DFT results

According to SevenNet-l3i5 (machine-learned potential), Ba₃Mn₂O₇ (space group Imm2, orthorhombic) (remark: doubtful) has a K0 of 83 GPa.

According to r2SCAN, In₃GaP₄ (space group I4̄2m, tetragonal) (in the In₃GaAs₄ lattice) has a K0 of 43 GPa.